Simulation summary

Task: estimate the r²SCAN result for K2PtBr4 in P4/mmm.
Answer: frequency of the lowest Γ-point optical mode (negative values denote imaginary frequencies) 52.95 cm⁻¹

Q: What does PET-OMat-S (machine-learned potential) give for Al₂In₂AsSb₃ in Imm2?
A: The frequency of the lowest Γ-point optical mode (negative values denote imaginary frequencies) is -112.3 cm⁻¹.

Task: estimate the SevenNet-0 (machine-learned potential) result for TiHfPb₂O₆ in P4mm.
Answer: frequency of the lowest Γ-point optical mode (negative values denote imaginary frequencies) 35.81 cm⁻¹

Q: What does PET-OMat-S (machine-learned potential) give for antifluorite dimagnesium plumbide (+1.5% uniaxial deformation along [001])?
A: The frequency of the lowest Γ-point optical mode (negative values denote imaginary frequencies) is 158.8 cm⁻¹.

Task: estimate the MACE-MPA-0 (machine-learned potential) result for TiHf2TaSi4 in Pmmm.
Answer: frequency of the lowest Γ-point optical mode (negative values denote imaginary frequencies) -70.75 cm⁻¹

Task: estimate the GGA-PBE result for rutile SnO2 in P42/mnm (at 12 GPa).
Answer: frequency of the lowest Γ-point optical mode (negative values denote imaginary frequencies) -63.79 cm⁻¹

Q: What does GGA-PBEsol give for MoRu₂Nb in P4mm?
A: The frequency of the lowest Γ-point optical mode (negative values denote imaginary frequencies) is 112.8 cm⁻¹.

Q: What does GGA-PBE give for hexagonal close-packed palladium?
A: The frequency of the lowest Γ-point optical mode (negative values denote imaginary frequencies) is 64.39 cm⁻¹.

Q: What does vdW-DF give for 2H-NbLiS₂ in P6₃/mmc?
A: The frequency of the lowest Γ-point optical mode (negative values denote imaginary frequencies) is 59.70 cm⁻¹.

Task: estimate the GGA-PBE result for SnZrSr₂O₆ in I4/m.
Answer: frequency of the lowest Γ-point optical mode (negative values denote imaginary frequencies) -82.67 cm⁻¹, average electronic part of the relative permittivity 4.345, n_avg (long-wavelength limit, mean over directions) 2.084 and birefringence (n_e − n_o) 0.030

Q: What does PET-OMAD-S (machine-learned potential) give for ZrTaC2 in R-3m?
A: The frequency of the lowest Γ-point optical mode (negative values denote imaginary frequencies) is 149.6 cm⁻¹.

Q: What does GGA-PBEsol give for InGaO3 in R3c (+1.6% uniaxial strain along [11-20])?
A: The frequency of the lowest Γ-point optical mode (negative values denote imaginary frequencies) is 131.6 cm⁻¹.

Q: What does SevenNet-l3i5 (machine-learned potential) give for Ge₃Bi₂Se₃Te₃ in C2/m?
A: The frequency of the lowest Γ-point optical mode (negative values denote imaginary frequencies) is -96.23 cm⁻¹.

Task: estimate the LDA result for cubic perovskite NbSrO₃ in Pm3̄m.
Answer: frequency of the lowest Γ-point optical mode (negative values denote imaginary frequencies) 102.2 cm⁻¹

Task: estimate the GFN1-xTB (tight binding) result for rock-salt titanium mononitride in Fm3̄m (-2.4% uniaxial deformation along [111]).
Answer: frequency of the lowest Γ-point optical mode (negative values denote imaginary frequencies) 292.7 cm⁻¹

Task: estimate the PET-OMat-S (machine-learned potential) result for Al₆In in C2/m.
Answer: frequency of the lowest Γ-point optical mode (negative values denote imaginary frequencies) 43.26 cm⁻¹

Task: estimate the PET-OMat-S (machine-learned potential) result for CoAg in Cmmm.
Answer: frequency of the lowest Γ-point optical mode (negative values denote imaginary frequencies) -58.86 cm⁻¹

Task: estimate the Tersoff (force field) result for Ge9Si in I-4m2 (+0.75% shear strain between [100] and [001]).
Answer: frequency of the lowest Γ-point optical mode (negative values denote imaginary frequencies) 81.50 cm⁻¹

Task: estimate the SevenNet-0 (machine-learned potential) result for PbSi₃Ge₄ in P3m1 (remark: doubtful: it relaxed to a cell whose proportions differ from the given one's by over 8%).
Answer: frequency of the lowest Γ-point optical mode (negative values denote imaginary frequencies) 24.03 cm⁻¹

Q: What does PET-OMAD-S (machine-learned potential) give for ScIn2N3 in P3m1?
A: The frequency of the lowest Γ-point optical mode (negative values denote imaginary frequencies) is 68.82 cm⁻¹.

Q: What does MACE-MPA-0 (machine-learned potential) give for PbBi2SnO6 in R32?
A: The frequency of the lowest Γ-point optical mode (negative values denote imaginary frequencies) is -115.6 cm⁻¹.

Task: estimate the PET-OMat-S (machine-learned potential) result for CrCeAsS in P4/nmm.
Answer: frequency of the lowest Γ-point optical mode (negative values denote imaginary frequencies) 63.55 cm⁻¹

Task: estimate the GGA-PBE result for cadmium thiochromite thiospinel (biaxially strained by +2.25% in the (001) plane, cell otherwise fixed).
Answer: frequency of the lowest Γ-point optical mode (negative values denote imaginary frequencies) 85.83 cm⁻¹

Task: estimate the GGA-PBE result for BST 50/50 in Amm2 (constrained to the BaCaTi₂O₆ lattice).
Answer: frequency of the lowest Γ-point optical mode (negative values denote imaginary frequencies) 99.22 cm⁻¹, average electronic part of the relative permittivity 5.807 and n_avg (long-wavelength limit, mean over directions) 2.410
In experiments on Ba0.5Sr0.5TiO3 (alloy, Pm-3m), the electronic permittivity is 5.43 (298 K, square of refractive index, film deposited at 25% OMR, refractive index squared) and the refractive index is 1.97 (film, at 800 nm).